Calculated properties

Q: What does TPSS give for Ba$_{2}$YTaO$_{6}$ (barium yttrium tantalate) (P4/mmm) (remark: doubtful: it includes the strain energy of another functional's geometry)?
A: The ΔE$_{f}$ is -3.1 eV atom⁻¹.

Task: estimate the PET-OMat-S (machine-learned potential) result for ZnGaSbS (R3m).
Answer: ΔE$_{f}$ -0.4 eV atom⁻¹